First-principles data

Formula  System  Theory  Remark  ¹¹⁵In NQCC (C_Q) [MHz]  Quadrupole asymmetry parameter η
a-InGaZnO4 at a low density of 4.75 g/cm³  In atom (bonded to 5 O; 3.66 Å from the defect) at an O vacancy holding one H (charge -1; as H on metal; the missing O was bonded to 2 In and 1 Ga; nearest metals Ga at 1.7 Å, In at 2.6 Å, Ga at 3.2 Å, Zn at 3.3 Å and In at 3.5 Å)  r²SCAN  such values missed their lab check, which had only other elements; a learned potential made the glass; it may ionize in a larger cell; metals trap two of the electrons, and in HSE06 such forms are almost never as stable as charge +1  -241  0.86